Simulation summary

When ordered Mg0.4Zn0.2Cd0.4O (Cm) is calculated with HSEsol (remark: doubtful: it includes the strain energy of another functional's geometry), the energy of mixing from Mg2Zn3O5 and Mg2Cd3O5 in the Imm2 structure is 4.397 meV/atom.